1. Sn3TaSe8 (#10), +1% biaxial strain parallel to (010), zero out-of-plane strain: r2SCAN+D3(BJ) average nearest-neighbour interatomic distance 2.653 Å, min. Sn–1NN distance 2.689 Å, longest Sn bond length in the first coordination shell 2.789 Å
2. SnTiBa2O6 (#99), in the unit cell of Pb2TiSnO6: rVV10 average nearest-neighbour interatomic distance 2.112 Å, ⟨d⟩ from the Ba site to its 8 NNs 2.777 Å
3. monoclinic TaBiBa2O6, -1.5% biaxial strain parallel to (100), zero out-of-plane strain: DFT (PBEsol) average nearest-neighbour interatomic distance 2.147 Å, min. Bi–1NN distance 2.296 Å, longest Bi bond length in the first coordination shell 2.341 Å
4. ordered VCl1.5Br1.5, 2D slab: DFT (PBE) average nearest-neighbour interatomic distance 2.443 Å, separation of the outermost nuclei along the surface normal 2.822 Å, lattice parameter a 6.434 Å, ⟨d⟩ from the V site to its 6 NNs 2.463 Å
5. merenskyite (palladium ditelluride), -3% biaxial strain parallel to (0001), zero out-of-plane strain: DFT (PBEsol) average nearest-neighbour interatomic distance 2.663 Å, min. Pd–1NN distance 2.663 Å, longest Pd bond length in the first coordination shell 2.663 Å
6. ordered Sc0.75Ga0.25N (#166), -3.6% biaxial strain parallel to (0001), zero out-of-plane strain: DFT (PBEsol) average nearest-neighbour interatomic distance 2.144 Å, min. Sc–1NN distance 2.161 Å, longest Sc bond length in the first coordination shell 2.177 Å
7. fluorite-type SnO2 (Fm-3m), on the lattice of ZrO2: r2SCAN meta-GGA average nearest-neighbour interatomic distance 2.205 Å, ⟨d⟩ from the Sn site to its 8 NNs 2.205 Å
8. Sn4Si4C5Ge3 (#6), -2.25% biaxial strain parallel to (100), zero out-of-plane strain: r2SCAN meta-GGA average nearest-neighbour interatomic distance 2.052 Å, min. Si–1NN distance 1.864 Å, longest Si bond length in the first coordination shell 2.007 Å